Calculated properties

| crystal | space group | theory | remark | result |
|---|---|---|---|---|
| trigonal zinc silicon nitride | P3m1, trigonal | LDA | - | m_h* (harmonic average over directions) 0.708 m_0 |
| orthorhombic Be2CdZnSe4 | Amm2, orthorhombic | rMGGAC | - | m_h* (harmonic average over directions) 0.457 m_0 |
| Al5P3Sb2 | I-4m2 | r²SCAN | - | m_h* (harmonic average over directions) 0.283 m_0; G_VRH 42.38 GPa; Young's modulus (Voigt–Reuss–Hill average) 106.8 GPa; single-crystal elastic constant C11 140.2 GPa; single-crystal elastic constant C12 28.80 GPa |
| Sc2MgO4 | R3m | GGA-PBEsol | - | m_h* (harmonic average over directions) 1.014 m_0; G_VRH 60.48 GPa; Young's modulus (Voigt–Reuss–Hill average) 160.0 GPa; single-crystal elastic constant C11 258.4 GPa; single-crystal elastic constant C12 156.2 GPa |
| monoclinic CsLiMgO2 | C2/m, monoclinic | GGA-PBEsol | doubtful | m_h* (harmonic average over directions) 2.880 m_0 |
| SrPbCl2I2 | P-1 | rVV10 | doubtful | m_h* (harmonic average over directions) 1.910 m_0 |
| orthorhombic Mg2Hg2STe3 | Pmm2, orthorhombic | r²SCAN+D4+SOC | - | m_h* (harmonic average over directions) 0.207 m_0 |
| rhombohedral Cd5S3SeTe | R3m, rhombohedral | r²SCAN+D3(BJ)-ATM | doubtful: the gap is so narrow that the bands may be inverted | m_h* (harmonic average over directions) 0.279 m_0 |
| BeHg2ZnS4 | P3m1 | r²SCAN | - | m_h* (harmonic average over directions) 0.362 m_0 |
| Ba3Sr3As2PBr3 | Cm | GGA-PBEsol | doubtful | m_h* (harmonic average over directions) 1.911 m_0 |
| tetragonal ZnTlAlS4 | I-4, tetragonal | r²SCAN | doubtful | m_h* (harmonic average over directions) 0.481 m_0 |
| monoclinic Ca4PNBr2 | P2/m, monoclinic | r²SCAN+SOC | doubtful | m_h* (harmonic average over directions) 0.805 m_0 |